First-principles data

DFT-HSE06 gives ordered Sn$_{0.5}$Si$_{0.3}$Ge$_{0.2}$ (space group Cm, #8) an atomic volume of 27.6 Å^3/atom.
DFT-PBEsol gives SrZnBiF (space group P4/nmm) (+1.5% biaxial strain in the (001) plane) an atomic volume of 22.4 Å^3/atom.
DFT-PBEsol gives Y$_3$PSb$_2$ (space group P$\bar{3}$m1, #164) (ε$_{biax}$ = +0.75% in the (0001) plane) a D(E) averaged from about 0.2 eV below to about 0.2 eV above E$_F$ of 0.178 states/eV per atom, an energy relative to the unstrained structure of 0.914 meV per atom and a mean in-plane stress σ$_∥$ (positive = tensile) of 0.783 GPa.
DFT-r2SCAN predicts that Nb$_{10}$Pb$_7$ (space group P$\bar{3}$1m, #162) (ε$_{biax}$ = -0.8% in the (0001) plane) has a strain perpendicular to the (0001) plane of 1.020 %.